{"formula": "Gd2Pd2In", "sg": "P4/mbm", "case": "(100) surface, 3.8 Å film", "xc": "r2SCAN", "surface energy [J/m2]": 1.30}
{"formula": "SrMnRhGe2", "case": "(100) film, about 8 Å thick, with Ti for the outermost Mn", "xc": "PBEsol", "work function [eV]": 3.80}
{"formula": "Ca2GeO4", "sg": "Fddd, #70", "case": "gallium on the germanium site (GaGe), on 1 of 6 sublattice sites", "xc": "TASK", "total spin magnetic moment of the cell [Bohr magnetons]": 1, "largest atomic spin magnetic moment [Bohr magnetons]": 0.179}
{"formula": "Hf4S5Te3", "sg": "Pm, #6", "case": "neutral hafnium vacancy (VHf) (site 4 of 4), supercell size: 24 atoms, reference: pure elements", "xc": "PET-OMAD-S+D3(BJ) (machine-learned potential)", "defect formation enthalpy ΔHf [eV]": 5.01}
{"formula": "Ag3AsSe4(100) surface", "sg": "Pmn2_1, #31", "case": "d_slab = 4.0 Å", "xc": "PBEsol", "surface energy [J/m2]": 0.39}
{"formula": "AgInTeSe", "sg": "P21", "xc": "LDA", "remark": "doubtful: it includes the strain energy of another functional's geometry", "enthalpy of mixing ΔH_mix from the P21 end members AgInTe2 and AgInSe2 [meV atom⁻¹]": 7.270}
{"formula": "LiUO3", "sg": "R3c", "case": "Na substituting for Li, 1 in 8", "xc": "PBEsol", "total spin magnetic moment of the cell [Bohr magnetons]": 8, "largest atomic spin magnetic moment [Bohr magnetons]": 0.848}
{"formula": "MgZrZn2", "case": "(110) film, ca. 12 Å thick", "xc": "HSE12s", "density of states within about 0.2 eV of the Fermi energy [states/eV per atom]": 0.423}
{"formula": "Ru3CoNiAl5", "sg": "P4mm, #99", "case": "neutral nitrogen in an interstitial position (N_{i}), 40-site supercell", "xc": "r2SCAN-L", "density of states within about 0.4 eV of the Fermi energy [states/eV per atom]": 0.466}
{"formula": "ScPdSi(11-20) surface", "sg": "P-6m2, #187", "case": "d_slab = 10.6 Å", "xc": "r2SCAN-L", "remark": "doubtful: the cells may differ in a second way, such as a distortion that only some of them made, so their differences needn't come from the stated change", "density of states within about 0.2 eV of the Fermi energy [states/eV per atom]": 0.463}
{"formula": "ScNi5Ga7", "sg": "Imm2, #44", "xc": "BEEF-vdW", "remark": "doubtful: the average over energy may be far from the value at the Fermi level itself, and can even change the other way", "density of states within about 0.4 eV of the Fermi energy [states/eV per atom]": 0.513}
{"formula": "Ni9Zn2Sb", "sg": "P4/mmm, #123", "case": "arsenic on the antimony site (AsSb), on 1 of 4 sublattice sites", "xc": "r2SCAN", "cell length a [Å]": 3.591, "lattice parameter c [Å]": 10.63, "average distance from the dopant site to its 12 nearest neighbors [Å]": 2.529, "change in cell volume per atom [%]": -0.970}